Computed values

At the LDA (VWN) level, FeGaSi (F-43m) (on the lattice of FeGaGe) shows a theoretical energy band gap of 0.00 eV.
According to r²SCAN, LaYTl₂Te₂S₂ (P2/m, No. 10) has an electron band mass of 0.94 mₑ.
At the AM05 level, GaAlN₂ (P2/m, No. 10) shows a theoretical energy band gap of 1.75 eV.
According to PET-OMat-S (machine-learned potential), TiFe₃Al₂ (P4/mmm, No. 123) has a formation enthalpy of -0.37 eV/atom.
At the GGA-PBEsol level, Al₃B₂P₅ (R3m, No. 160) shows a C13 of 54.38 GPa, a C33 of 255.3 GPa, a C44 of 49.62 GPa, a polycrystalline Poisson's ratio ν (Hill average) of 0.253, an empirical-model Hv of 9.078 GPa and a polycrystalline longitudinal sound velocity of 8.453 km s⁻¹.
According to GGA-PBEsol, Hf2NbGe (P4/mmm) has a lowest optical phonon frequency at Γ (imaginary shown as negative) of 100.8 cm⁻¹, a 300 K lattice-scattering resistivity in the basal plane of 25.89 micro-ohm cm, a 300 K lattice-scattering resistivity along c of 45.91 micro-ohm cm, a λ of 0.520 and an electron MFP at 300 K of 4.384 nm.
At the HSE level, Sr₂AuSi (Amm2, No. 38) shows a theoretical energy band gap of 0.00 eV.
At the GGA-PBEsol level, CsLiMnTe2 (I-4m2) (+1.6% biaxial strain in the (001) plane) (remark: not the ground state; without LO-TO splitting) shows a highest Γ-point phonon frequency of 316 cm⁻¹.
At the MACE-MPA-0 (machine-learned potential) level, NaLiBe₂Sb₂ (P-3m1, No. 164) shows a lowest optical phonon frequency at Γ (imaginary shown as negative) of 59.28 cm⁻¹.
According to GGA-PBEsol, B2CSe (I-42d) has a harmonic average of the effective mass of holes over crystal directions of 0.345 mₑ, a Hill-averaged shear modulus GH of 184.8 GPa, a Young's modulus E in the Hill approximation of 423.8 GPa, a C11 of 404.4 GPa and a C12 of 73.62 GPa.
At the r²SCAN+SOC level, Ba₄Cd₂Bi₃As (Cm, No. 8) shows a ΔE_mix vs. Cmc21 Ba₂CdBi₂ and Cmc21 Ba₂CdAs₂ of 6.885 meV per atom.
At the LAK level, Li5Br4F (R-3m) shows a theoretical energy band gap of 5.25 eV.
At the PET-OMAD-S (machine-learned potential) level, rock-salt SnSe (Fm-3m) (+1.2% uniaxial strain along [110]) shows an energy difference ΔE with respect to the unstrained lattice of 0.438 meV per atom and a σ (uniaxial, tension positive) of 0.439 GPa.
According to DD-PBE0, MgNbVO₂F₈ (Cm, No. 8) (under uniaxial strain of +1.2% in the [100] direction) has a theoretical direct band gap of 7.633 eV.
At the PBEsol+DMFT level, Ta₂TiNb₃ (R-3m, No. 166) (lattice fixed to that of Ta₂Nb₃V) shows a largest persistent d-electron local moment in the paramagnet of 0.139 Bohr magnetons, a largest instantaneous d-shell magnetic moment of 1.731 Bohr magnetons and a quasiparticle mass renormalization of 1.074.
At the HSE12 level, PbFeO₃ (Pm-3m, No. 221) shows a lowest optical phonon frequency at Γ (imaginary shown as negative) of 30.85 cm⁻¹.